Simulation summary

Σ43 (556)[1-10] symmetric tilt grain boundary in bcc W by r2SCAN → minimum W-W distance 2.45 Å